DFT results

Calculations on Si2Te3S (space group P1, No. 1) with rev-vdW-DF2 (remark: doubtful: the cell and its end members may not have kept one structure) yield an alloy formation enthalpy from the Ibam parent compounds SiS2 and SiTe2 of 25.24 meV atom⁻¹.
With HSE06+D3(BJ), we obtain for Si4TeS7 (space group P1, No. 1) (remark: doubtful: the cell and its end members may not have kept one structure) an alloy formation enthalpy from the Ibam parent compounds SiS2 and SiTe2 of 17.65 meV atom⁻¹.